Compound & Space group & System & Theory & Density of states within about 0.4 eV of the Fermi energy [states/eV per atom] \\
\hline
monoclinic Sn2Si3C2Ge3 & Cm & neutral vacancy on the Sn sublattice (V_Sn) (4-fold site), periodic cell with 30 atoms & LDA & 0.209 \\